Sn2GeSe6 [C2/m], neutral Se vacancy (next to 1 Ge and 2 Sn), 27-atom cell by PBE+D3(BJ) -> average outward relaxation of the first-neighbor shell around the defect 0.218 Å, largest displacement magnitude among host-lattice atoms 0.342 Å